First-principles data

amorphous AlN, Ru on Al's site, mean over sites; HSE06 (remark: this method missed its lab check in oxides; a learned potential made the glass); vertical charge transition level above the VBM, charge +3 to +2: 0.77 eV; vertical transition level (+3 → +2), depth below the conduction band minimum: 2.75 eV; vertical charge transition level above the VBM, charge +2 to +1: 1.09 eV; vertical transition level (+2 → +1), depth below the conduction band minimum: 2.43 eV; vertical charge transition level above the VBM, charge +1 to 0: 2.29 eV; vertical transition level (+1 → 0), depth below the conduction band minimum: 1.23 eV
amorphous Ta2O5, Ni on Ta's site, mean over sites; HSE06 (remark: this method missed its lab check; a learned potential made the glass); vertical charge transition level above the VBM, charge -2 to -1: 0.41 eV; vertical transition level (-2 → -1), depth below the conduction band minimum: 4.44 eV; vertical charge transition level above the VBM, charge -2 to -3: 3.42 eV; vertical transition level (-2 → -3), depth below the conduction band minimum: 1.46 eV; vertical charge transition level above the VBM, charge -3 to -2: 0.96 eV; vertical transition level (-3 → -2), depth below the conduction band minimum: 3.92 eV
amorphous Nb2O5, interstitial Ni, mean over sites; HSE06 (remark: this method missed its lab check; a learned potential made the glass; only 1 of 6 sites gave a value); vertical charge transition level above the VBM, charge +3 to +4: -0.45 eV; vertical transition level (+3 → +4), depth below the conduction band minimum: 4.69 eV
amorphous HfSiO (atomic ratio Hf:Si:O = 16.7:16.7:66.7), point defect Cr_Hf, mean across sites; HSE06 (remark: this method missed its lab check; a learned potential made the glass; often inside a band); vertical charge transition level above the VBM, charge -1 to -2: 6.24 eV; vertical transition level (-1 → -2), depth below the conduction band minimum: -0.30 eV
amorphous SiNO (atomic ratio Si:N:O = 40:40:20), point defect Ag_Si, mean across sites; HSE06 (remark: this method missed its lab check in oxides; a learned potential made the glass; only 2 of 6 sites gave a value); vertical charge transition level above the VBM, charge 0 to -1: 3.45 eV; vertical transition level (0 → -1), depth below the conduction band minimum: 1.25 eV
amorphous SiO (atomic ratio Si:O = 33.3:66.7), point defect Cu_Si, mean across sites; HSE06 (remark: this method missed its lab check; a learned potential made the glass; HSE06 spreads holes too much in silica); vertical charge transition level above the VBM, charge -2 to -1: 3.64 eV; vertical transition level (-2 → -1), depth below the conduction band minimum: 3.85 eV
amorphous InO (atomic ratio In:O = 40:60), point defect Cl_i, mean across sites; HSE06 (remark: this method missed its lab check; a learned potential made the glass; only 1 of 5 sites gave a value); vertical charge transition level above the VBM, charge 0 to +1: -0.14 eV; vertical transition level (0 → +1), depth below the conduction band minimum: 2.23 eV
amorphous LaO (atomic ratio La:O = 40:60), point defect C_La, mean across sites; HSE06 (remark: this method missed its lab check; a learned potential made the glass); vertical charge transition level above the VBM, charge 0 to +1: 1.38 eV; vertical transition level (0 → +1), depth below the conduction band minimum: 3.42 eV; vertical charge transition level above the VBM, charge -1 to 0: 0.27 eV; vertical transition level (-1 → 0), depth below the conduction band minimum: 4.48 eV
amorphous Si3N4, point defect C_i, mean across sites; HSE06 (remark: this method missed its lab check in oxides; a learned potential made the glass; only 2 of 6 sites gave a value); vertical charge transition level above the VBM, charge -3 to -2: 1.15 eV; vertical transition level (-3 → -2), depth below the conduction band minimum: 3.16 eV